First-principles data

- film of tetragonal MoSi2(101) on tetragonal La2O2Te(101): r²SCAN+rVV10 shortest distance across 3.05 Å, interface dipole 2.06 eV
- Pnnm FeSe2(010) on I-42d SiO2(100): r²SCAN+rVV10 shortest distance across 1.89 Å